Computed values

According to DD-RSH-CAM, KAgC2N2 (R-3m) (-2% uniaxial strain along [1-100]) has a computed lowest direct band-gap energy E_dir of 7.228 eV. At the DFT-LDA level, Mo5Pt3Ni2 (Cm) (at 10 GPa) shows a computed band gap of 0.00 eV. At the r²SCAN level, Ni2AgSn (Ama2, no. 40) (pressure: 2 GPa) shows an a-axis lattice constant of 4.391 Å, a lattice parameter b of 9.676 Å, a lattice parameter c of 5.397 Å, a ρ of 9.963 g cm⁻³, an average nearest-neighbour interatomic distance of 2.590 Å and a shortest Sn nearest-neighbour distance of 2.585 Å. According to PBEsol+D3(BJ), C10H4Cl5NO2S (P-1, no. 2) (remark: doubtful) has a me* of 5.60 m₀. At the SevenNet-l3i5 (machine-learned potential) level, CaAsF (Cmcm, no. 63) (remark: doubtful: it relaxed to a cell whose proportions differ from the given one's by over 8%) shows a VRH shear modulus G of 22.41 GPa, a Young's modulus (Voigt–Reuss–Hill average) of 59.11 GPa, a Poisson's ratio (Hill) of 0.319, a polycrystalline P-wave velocity of 4.539 km s⁻¹, a vt (polycrystal) of 2.340 km s⁻¹ and a Debye characteristic temperature from elastic data of 296.9 K. At the DFT-LDA level, C4H10Br2CuN10 (P-1) (at 2 GPa) (remark: doubtful) shows a directional harmonic mean hole mass ⟨1/mh*⟩⁻¹ of 4.881 m₀. According to optPBE-vdW, Hf3RhFe2Al3 (P-62m, no. 189) has a DOS within ~0.2 eV of EF of 0.816 states/eV per atom. At the PET-OMat-S (machine-learned potential) level, Nb3Ru4Ti (I4/mmm, no. 139) shows an elastic modulus C44 of 69.37 GPa, a Poisson's ratio (Hill) of 0.353, a polycrystalline P-wave velocity of 5.726 km s⁻¹, a vt (polycrystal) of 2.727 km s⁻¹ and a Debye characteristic temperature from elastic data of 364.2 K.